r²SCAN gives MgZn$_4$S$_2$Se$_3$ [R3m, #160] a formation enthalpy of -1.02 eV/atom.
PBEsol gives Sc2TeSe [Cm] a formation enthalpy of -1.37 eV/atom.
RPA@r²SCAN predicts that TaNi$_4$ [I4/m, #87] has a formation enthalpy of -0.21 eV/atom.
SevenNet-l3i5 (machine-learned potential) gives AlGaB$_4$ [Fmm2, #42] a formation enthalpy of 0.14 eV/atom.
PBEsol gives Al$_3$Y$_3$AgCuIn [P$\bar{6}$, #174] a formation enthalpy of -0.49 eV/atom.
HSE06 gives Fe$_7$Sn [I4/mmm, #139] (remark: doubtful: it includes the strain energy of another functional's geometry) a formation enthalpy of 0.02 eV/atom.
AM05 gives Pt$_3$CuNi$_4$ [Pmm2, #25] (remark: doubtful: it includes the strain energy of another functional's geometry) a formation enthalpy of -0.03 eV/atom.
AM05 predicts that InPtAu$_6$ [I4/mmm, #139] (remark: doubtful: it includes the strain energy of another functional's geometry) has a formation enthalpy of -0.09 eV/atom.
r²SCAN+rVV10 predicts that Pb$_2$BiNbO$_6$ [R3, #146] has a formation enthalpy of -1.90 eV/atom.
SevenNet-0 (machine-learned potential) gives KLiNb$_2$O$_6$ [R3, #146] a formation enthalpy of -2.46 eV/atom.
AM05 predicts that Ag$_2$TlSe$_2$ [I4/mmm, #139] (remark: doubtful: it includes the strain energy of another functional's geometry) has a formation enthalpy of -0.12 eV/atom.
LDA gives TeAs$_2$ [P$\bar{3}$m1, #164] (remark: doubtful: it includes the strain energy of another functional's geometry) a formation enthalpy of 0.03 eV/atom.
SevenNet-l3i5+D3(BJ) (machine-learned potential) gives Zn$_4$SnSiO$_8$ [P3m1, #156] a formation enthalpy of -1.63 eV/atom.
r²SCAN gives Zn5STe4 [R-3m] a formation enthalpy of -0.27 eV/atom.
PET-OMAD-S+D3(BJ) (machine-learned potential) predicts that AsSeBr [P63mc] has a formation enthalpy of -0.40 eV/atom.
SevenNet-0+D3(BJ) (machine-learned potential) gives Zn2AlNSe2 [Cmc21] a formation enthalpy of -0.72 eV/atom.
r²SCAN predicts that SiPd$_2$ [I4/mmm, #139] has a formation enthalpy of -0.50 eV/atom. Measurements on SiPd2 (P-62m) find a formation enthalpy of -240 kJ/mol (298 K).
r²SCAN gives Au$_2$SnBi [Pmmn, #59] a formation enthalpy of -0.08 eV/atom.
r²SCAN predicts that BaPb4S5 [Immm] has a formation enthalpy of -1.02 eV/atom.
r²SCAN gives Pt2Cu2Al [R-3m] a formation enthalpy of -0.15 eV/atom.
PBEsol gives Li3AgAl4O8 [R-3m] a formation enthalpy of -2.41 eV/atom.
MS-B86bl gives PdCu$_4$Ag [F$\bar{4}$3m, #216] (remark: doubtful: it includes the strain energy of another functional's geometry) a formation enthalpy of 0.01 eV/atom.
r²SCAN gives Nb$_2$CSe$_2$ [P$\bar{3}$m1, #164] (remark: doubtful: it includes the strain energy of another functional's geometry) a formation enthalpy of -0.93 eV/atom.
HSE06 predicts that Ni$_2$PdCuIn$_2$ [P$\bar{6}$m2, #187] has a formation enthalpy of -0.13 eV/atom.
HSE06 predicts that Ni$_3$ZnAg$_2$Cu$_9$ [Cm, #8] (remark: doubtful: it includes the strain energy of another functional's geometry) has a formation enthalpy of 0.11 eV/atom.
r²SCAN predicts that CaLiGe [P6$_3$/mmc, #194] has a formation enthalpy of -0.51 eV/atom.
PBEsol predicts that Mg2HfGa [P4/mmm] has a formation enthalpy of -0.17 eV/atom.
r²SCAN predicts that WAu3 [P63/mmc] has a formation enthalpy of 0.57 eV/atom.
r²SCAN+rVV10 gives Mn2Cd5Ga [Pbam] a formation enthalpy of 0.03 eV/atom.
PBEsol gives BaSrLuFeO$_6$ [F$\bar{4}$3m, #216] a formation enthalpy of -2.58 eV/atom.
PBEsol predicts that BaRhO3 [P63/mmc] has a formation enthalpy of -1.79 eV/atom.
PBEsol predicts that LaCeNi$_2$Bi$_2$ [P$\bar{4}$m2, #115] has a formation enthalpy of -0.64 eV/atom.